{"compound": "intermetallic HfPdCuGa", "space_group": "F-43m, #216", "method": "r²SCAN+rVV10", "formation energy from the elements [eV per atom]": -0.53}
{"compound": "sodium thallium telluride NaTlTe2", "space_group": "P-6m2, #187", "method": "PBEsol", "formation energy from the elements [eV per atom]": -0.40}
{"compound": "CsKIn2O2", "space_group": "Cm", "method": "PBEsol", "formation energy from the elements [eV per atom]": -1.10}
{"compound": "intermetallic Ti2V2Ir", "space_group": "I4/mmm, #139", "method": "MACE-MPA-0 (machine-learned potential)", "formation energy from the elements [eV per atom]": -0.46}